First-principles data

* bare Ni(111), ordered monolayer of the alkyne C14H26 (R-C≡CH → RCC* + ½ H2, R = dodecyl), 3.85 molecules per nm², 1 per cell: r2SCAN+rVV10 on rev-vdW-DF2 geometries (remark: not checked against measurements; uncertain by about 0.2 μB) change in the ferromagnetic slab's spin magnetic moment on monolayer formation -1.1 μB per molecule